DFT results

formula; symmetry; system; functional; remark; K-O bond length (most elongated bond of this type) under a tensile strain of 45% [Å]; K-O bond length (most elongated bond of this type) under a tensile strain of 47.5% [Å]; K-O bond length (most elongated bond of this type) under a tensile strain of 50% [Å]; K-O bond length (most elongated bond of this type) under a tensile strain of 52.5% [Å]; K-O bond length (most elongated bond of this type) under a tensile strain of 55% [Å]; K-O bond length (most elongated bond of this type) under a tensile strain of 57.5% [Å]
KTaO3; Pm-3m; cubic perovskite structure, stretched along [111] with the remaining stresses relaxed to zero; r²SCAN; "run without spin, though a magnetic state lies lower at the highest stress; past the first instability in r2SCAN"; 3.672; 3.724; 3.776; 3.828; 3.880; 3.931